polar orthorhombic (Pca21) Hf$_{0.5}$Zr$_{0.5}$O$_2$ with Er on 6.25% of the cation sites and compensating vacancies on 1.56% of the O sites, in-plane lattice fixed to the polar phase's (001) plane at +2% biaxial strain, most stable orientation of this phase, one Hf$_{15}$Zr$_{15}$Er$_2$O$_{63}$ special quasirandom structure
functional: r2SCAN+rVV10
effective coordination of Er atoms: 6.3
average first-shell bond length of Er: 2.261 Å
effective coordination of Hf atoms: 6.6
average first-shell bond length of Hf: 2.139 Å
effective coordination of Zr atoms: 6.5
average first-shell bond length of Zr: 2.148 Å